Within r²SCAN+rVV10, K3NbWO7 (Cmc21) is found to have an E_f of -2.6 eV per atom.